Compound & Symmetry & Method & Result \\
\hline
Ru$_4$Sr$_4$O$_{11}$ & P1, #1 & DFT (r2SCAN) & Sr-projected mean phonon frequency 128 cm⁻¹; Ru-projected mean phonon frequency 227 cm⁻¹; O-projected mean phonon frequency 375 cm⁻¹ \\
Y2WO6 & P212121 & DFT (r2SCAN) & c$_v$ at 298 K 0.374 kJ/(kg K) \\